Calculated properties

When Zr at the coincidence interface of Cu(111) with Ru(0001) (one solute atom per 0.72 nm², matched at 13:12 surface cells, rotated by 16.1°, Ru strained by -2.7% and -2.7%) is calculated with GGA-PBEsol (remark: the same calculation in r2SCAN missed its lab check; an idealized interface, with no sites tried inside the Ru; the conductor would break within itself first), the Rice-Wang change in the work of separation per solute atom (negative if embrittling) (solute on the Ru fracture surface) is 0.26 eV. We ran r²SCAN on Ni substitution for Co at the Σ11 (113)[1-10] symmetric tilt GB in fluorite CoSi2 (areal solute density 1/0.94 nm⁻²) (remark: not checked against measurements; the host has moments that may be an artifact; the fracture surfaces are metastable) and found that its Rice-Wang change in the work of separation per solute atom (negative if embrittling) (solute at its most stable site on either fracture surface) is -0.42 eV, its change in the work of separation per area (solute at its most stable site on either fracture surface) is -0.07 J/m² and its free-surface segregation energy from a substitutional site in bulk CoSi2 (negative if bound) (solute at its most stable site on either fracture surface) is -0.29 eV. When C at the coincidence interface of Rh(111) with N-terminated WC-type TaN(0001) (one solute atom per 1.00 nm², matched at 16:13 surface cells, rotated by 13.9°, TaN strained by 1.5% and 1.5%) is calculated with RPBE (remark: the same calculation in r2SCAN missed its lab check; an idealized interface, with no sites tried inside the TaN; the fracture surfaces are metastable), the Rice-Wang change in the work of separation per solute atom (negative if embrittling) (solute on the Rh fracture surface) is -0.29 eV. We ran RPBE on O segregant at the coincidence interface between Rh(111) and β-Si3N4(0001) (1 solute per 1.56 nm², 25:3 surface unit cell match, twist angle 30°, Si3N4 strain 2% and 2%) (remark: the same calculation in r2SCAN missed its lab check; an idealized interface, with no sites tried inside the Si3N4; includes a transfer of charge that parted faces wouldn't have) and found that its Rice-Wang change in the work of separation per solute atom (negative if embrittling) (solute on the Si3N4 fracture surface) is 0.37 eV. We ran RPBE on P on the Si site at the (114)[1-10] symmetric tilt grain boundary in C11b WSi2 (areal solute density 1/0.82 nm⁻²) (remark: not checked against measurements) and found that its Rice-Wang change in the work of separation per solute atom (negative if embrittling) (solute at its most stable site on either fracture surface) is -0.81 eV. When the F interstitial at the coincidence-lattice interface between C54 TiSi2(001) and Ti-terminated TiN(111) (one solute atom in 1.38 nm², cells matched 7:19 at the surfaces, in-plane twist 4.2°, TiN strains -3.1% and -3.6%, abc setting ordered shortest to longest) is calculated with GGA-PBEsol (remark: the same calculation in r2SCAN missed its lab check; an idealized interface, with no sites tried inside the TiN; the host has moments that may be an artifact; the interface was relaxed in a higher electronic state; the conductor would break within itself first), the Rice-Wang change in the work of separation per solute atom (negative if embrittling) (solute on the TiSi2 fracture surface) is -2.07 eV. We ran RPBE on Ni-site Si at the [1-10] symmetric tilt Σ3 (111) grain boundary in CsCl-type NiAl (areal solute density 1/0.57 nm⁻²) (remark: not checked against measurements) and found that its Rice-Wang change in the work of separation per solute atom (negative if embrittling) (solute at its most stable site on either fracture surface) is -1.14 eV. When F segregant at the coincidence interface between Mo(110) and β-Si3N4(0001) (1 solute per 1.05 nm², 15:2 surface unit cell match, twist angle 19.5°, Si3N4 strain 3.6% and 1.5%) is calculated with r²SCAN (remark: this method missed its lab check; an idealized interface, with no sites tried inside the Si3N4; a lower, rearranged form isn't counted; the fracture surfaces are metastable; includes a transfer of charge that parted faces wouldn't have), the Rice-Wang change in the work of separation per solute atom (negative if embrittling) (solute on the Si3N4 fracture surface) is -2.04 eV and the change in the work of separation per area (solute on the Si3N4 fracture surface) is -0.31 J/m². When C at the coincidence interface of Rh(111) with TiN(001) (one solute atom per 1.00 nm², matched at 16:11 surface cells, rotated by 4.3°, TiN strained by 2.4% and -0.8%) is calculated with r²SCAN (remark: this method missed its lab check; an idealized interface, with no sites tried inside the TiN; the host has moments that may be an artifact), the Rice-Wang change in the work of separation per solute atom (negative if embrittling) (solute on the Rh fracture surface) is -0.26 eV and the change in the work of separation per area (solute on the Rh fracture surface) is -0.04 J/m². When the Mo(110)/BCC Ta(110) coincidence interface doped with Si (1 solute per 0.63 nm², 9:8 surface unit cell match, twist angle 19.5°, Ta strain 1.1% and 1.1%) is calculated with r²SCAN (remark: this method missed its lab check; an idealized interface, with no sites tried inside the Ta; an atom of the conductor has entered the other material), the Rice-Wang change in the work of separation per solute atom (negative if embrittling) (solute on the Ta fracture surface) is -0.47 eV and the change in the work of separation per area (solute on the Ta fracture surface) is -0.12 J/m². When S substituting for Al at the RuAl(110)/N-terminated TiN(111) coincidence interface (1 solute per 1.64 nm², 13:21 surface unit cell match, twist angle 11.3°, TiN strain 1.7% and -1.2%) is calculated with GGA-PBEsol (remark: the same calculation in r2SCAN missed its lab check; an idealized interface, with no sites tried inside the TiN), the Rice-Wang change in the work of separation per solute atom (negative if embrittling) (solute on the TiN fracture surface) is 2.68 eV. When H at the Σ5 (210)[001] symmetric tilt grain boundary in bcc W (one solute atom per 0.90 nm²) is calculated with r²SCAN (remark: only its sign was checked against measurements), the Rice-Wang change in the work of separation per solute atom (negative if embrittling) (solute left where the cleavage finds it) is -0.68 eV and the change in the work of separation per area (solute left where the cleavage finds it) is -0.12 J/m². We ran RPBE on the O interstitial at the coincidence-lattice interface between RuAl(110) and Ti(0001) (1 solute per 1.26 nm², 10:18 surface unit cell match, twist angle 5.3°, Ti strain -2.2% and -4.2%) (remark: the same calculation in r2SCAN missed its lab check; an idealized interface, with no sites tried inside the Ti; a lower, rearranged form isn't counted; the conductor would break within itself first) and found that its Rice-Wang change in the work of separation per solute atom (negative if embrittling) (solute on the RuAl fracture surface) is 0.95 eV. We ran r²SCAN on gallium at the Σ3 (111)[1-10] symmetric tilt grain boundary in fcc copper (areal solute density 1/0.66 nm⁻²) (remark: only its sign was checked against measurements) and found that its Rice-Wang change in the work of separation per solute atom (negative if embrittling) (solute at its most stable site on either fracture surface) is -0.49 eV and its change in the work of separation per area (solute at its most stable site on either fracture surface) is -0.12 J/m². We ran r²SCAN on interstitial fluorine at the commensurate interface between tetragonal-phase WSi2(110) and silicon-terminated 3C-SiC(111) (1 solute per 0.71 nm², 4:9 surface unit cell match, twist angle 0.2°, SiC strain -1.7% and -2.5%) (remark: this method missed its lab check; an idealized interface, with no sites tried inside the SiC) and found that its Rice-Wang change in the work of separation per solute atom (negative if embrittling) (solute on the WSi2 fracture surface) is -2.10 eV and its change in the work of separation per area (solute on the WSi2 fracture surface) is -0.47 J/m². When interstitial O at the coincidence interface of Si-terminated CoSi2(111) with N-terminated WC-type TaN(0001) (one solute atom per 0.86 nm², matched at 7:12 surface cells, rotated by 10.9°, TaN strained by -2.2% and -2.2%) is calculated with RPBE (remark: the same calculation in r2SCAN missed its lab check; an idealized interface, with no sites tried inside the TaN; a lower structure may exist; the clean interface may be only metastable; the fracture surfaces are metastable; a lower, rearranged form isn't counted; the conductor would break within itself first), the Rice-Wang change in the work of separation per solute atom (negative if embrittling) (solute on the TaN fracture surface) is -1.25 eV. We ran GGA-PBEsol on Cl on the Si site at the (103)[010] symmetric tilt grain boundary in C11b MoSi2 (areal solute density 1/0.99 nm⁻²) (remark: not checked against measurements) and found that its Rice-Wang change in the work of separation per solute atom (negative if embrittling) (solute left where the cleavage finds it) is -3.10 eV. We ran r²SCAN on θ-CuAl2 with Cl substituted on Al sites at the (101)[010] symmetric tilt grain boundary (areal solute density 1/0.92 nm⁻²) (remark: not checked against measurements; a lower structure of the clean boundary exists) and found that its Rice-Wang change in the work of separation per solute atom (negative if embrittling) (solute at its most stable site on either fracture surface) is -1.63 eV, its change in the work of separation per area (solute at its most stable site on either fracture surface) is -0.28 J/m² and its free-surface segregation energy from a substitutional site in bulk CuAl2 (negative if bound) (solute at its most stable site on either fracture surface) is -2.76 eV. When Cu at the (21-31) twin boundary in hcp Ru (one solute atom per 0.93 nm²) is calculated with GGA-PBEsol (remark: only its sign in r2SCAN was checked against measurements), the Rice-Wang change in the work of separation per solute atom (negative if embrittling) (solute left where the cleavage finds it) is -0.81 eV. We ran r²SCAN on Cl substituting for Ru at the Σ3 (112)[1-10] symmetric tilt grain boundary in CsCl-type RuAl (one solute atom per 0.87 nm²) (remark: not checked against measurements; the host has moments that may be an artifact) and found that its Rice-Wang change in the work of separation per solute atom (negative if embrittling) (solute at its most stable site on either fracture surface) is -4.90 eV, its change in the work of separation per area (solute at its most stable site on either fracture surface) is -0.90 J/m² and its free-surface segregation energy from a substitutional site in bulk RuAl (negative if bound) (solute at its most stable site on either fracture surface) is -5.78 eV. We ran RPBE on zinc atom in place of scandium at the Σ5 [001](210) symmetric tilt grain boundary in L12 Al3Sc (areal solute density 1/1.12 nm⁻²) (remark: not checked against measurements) and found that its Rice-Wang change in the work of separation per solute atom (negative if embrittling) (solute at its most stable site on either fracture surface) is -0.17 eV. When Cl replacing Al at the coincidence heterointerface of Al3Sc(111) and the Ta-terminated (0001) face of WC-prototype TaN (1 solute per 0.87 nm², 1:4 surface unit cell match, twist angle 0°, TaN strain -1.6% and -1.6%) is calculated with GGA-PBEsol (remark: the same calculation in r2SCAN missed its lab check; an idealized interface, with no sites tried inside the TaN; the conductor would break within itself first), the Rice-Wang change in the work of separation per solute atom (negative if embrittling) (solute on the Al3Sc fracture surface) is -2.51 eV. When interstitial H at the Σ3 (112)[1-10] symmetric tilt grain boundary in IrAl with the CsCl structure (areal solute density 1/0.88 nm⁻²) is calculated with r²SCAN (remark: not checked against measurements), the Rice-Wang change in the work of separation per solute atom (negative if embrittling) (solute at its most stable site on either fracture surface) is -1.38 eV, the change in the work of separation per area (solute at its most stable site on either fracture surface) is -0.25 J/m² and the free-surface segregation energy from an interstitial site in bulk IrAl (negative if bound) (solute at its most stable site on either fracture surface) is -2.43 eV. When Ru at the Cu(111)/bilayer graphene coincidence interface (1 solute per 0.66 nm², 12:13 surface-cell coincidence, twist 16.1°, graphene strain -1.5% and -1.5%) is calculated with rev-vdW-DF2 (remark: the same calculation in r2SCAN missed its lab check; an idealized interface, with no sites tried inside the graphene), the Rice-Wang change in the work of separation per solute atom (negative if embrittling) (solute on the Cu fracture surface) is 0.01 eV. We ran GGA-PBEsol on Si at the Σ5 (001) twist boundary in face-centred cubic Ir (areal solute density 1/0.74 nm⁻²) (remark: only its sign in r2SCAN was checked against measurements) and found that its Rice-Wang change in the work of separation per solute atom (negative if embrittling) (solute at its most stable site on either fracture surface) is -1.13 eV. When F segregated to the coincidence interface between W(001) and TiN(001) (1 solute per 0.80 nm², 8:9 surface unit cell match, twist angle 45°, TiN strain -0.2% and -0.2%) is calculated with RPBE (remark: the same calculation in r2SCAN missed its lab check; an idealized interface, with no sites tried inside the TiN), the Rice-Wang change in the work of separation per solute atom (negative if embrittling) (solute on the TiN fracture surface) is -1.84 eV. We ran RPBE on In at the coincidence heterointerface of Cu(111) on Si-terminated 3C-SiC(111) (1 solute per 0.72 nm², 13:9 surface unit cell match, twist angle 13.9°, SiC strain -1.4% and -1.4%) (remark: the same calculation in r2SCAN missed its lab check; an idealized interface, with no sites tried inside the SiC; the conductor would break within itself first; includes a transfer of charge that parted faces wouldn't have) and found that its Rice-Wang change in the work of separation per solute atom (negative if embrittling) (solute on the SiC fracture surface) is -1.65 eV. We ran r²SCAN on Sb substituting for Si at the coincidence interface of C54 TiSi2(001) with Si-terminated 3C-SiC(111) (one solute atom in 0.59 nm², cells matched 3:7 at the surfaces, in-plane twist 10.7°, SiC strains 1.6% and 1%, abc setting ordered shortest to longest) (remark: this method missed its lab check; an idealized interface, with no sites tried inside the SiC; includes a transfer of charge that parted faces wouldn't have) and found that its Rice-Wang change in the work of separation per solute atom (negative if embrittling) (solute on the SiC fracture surface) is -1.62 eV and its change in the work of separation per area (solute on the SiC fracture surface) is -0.44 J/m². When interfacial Ta in the Ru(0001)/β-Si3N4(0001) coincidence-lattice supercell (1 solute per 1.58 nm², 25:3 surface unit cell match, twist angle 30°, Si3N4 strain 2.6% and 2.6%) is calculated with RPBE (remark: the same calculation in r2SCAN missed its lab check; an idealized interface, with no sites tried inside the Si3N4), the Rice-Wang change in the work of separation per solute atom (negative if embrittling) (solute on the Ru fracture surface) is 0.59 eV. When interstitial O at the metastable form of the coincidence interface of Si-terminated NiSi2(111) with N-terminated TiN(111) (1 solute per 0.88 nm², 7:12 surface unit cell match, twist angle 10.9°, TiN strain -2.8% and -2.8%) is calculated with GGA-PBEsol (remark: the same calculation in r2SCAN missed its lab check; an idealized interface, with no sites tried inside the TiN; the clean interface may be only metastable; a lower, rearranged form isn't counted; the fracture surfaces are metastable; a lower, rearranged form on a fracture surface isn't counted; the conductor would break within itself first), the Rice-Wang change in the work of separation per solute atom (negative if embrittling) (solute on the NiSi2 fracture surface) is -0.38 eV. When In at the coincidence-type interphase boundary between (111)-oriented Cu and (0001)-oriented, Ta-terminated trigonal Ta2N (1 solute per 0.72 nm², 13:9 surface unit cell match, twist angle 13.9°, Ta2N strain -1.2% and -1.2%) is calculated with r²SCAN (remark: this method missed its lab check; an idealized interface, with no sites tried inside the Ta2N; the conductor would break within itself first), the Rice-Wang change in the work of separation per solute atom (negative if embrittling) (solute on the Cu fracture surface) is -1.00 eV and the change in the work of separation per area (solute on the Cu fracture surface) is -0.22 J/m². We ran RPBE on S substituting for Al at the coincidence interface of Al-terminated θ-CuAl2(001) with Ti(0001) (1 solute per 1.08 nm², 3:15 surface unit cell match, twist angle 15°, Ti strain 0.1% and -3.6%) (remark: the same calculation in r2SCAN missed its lab check; an idealized interface, with no sites tried inside the Ti; the partner has distorted; a lower, rearranged form isn't counted; the interface was relaxed in a higher electronic state; the conductor would break within itself first) and found that its Rice-Wang change in the work of separation per solute atom (negative if embrittling) (solute on the CuAl2 fracture surface) is -0.23 eV.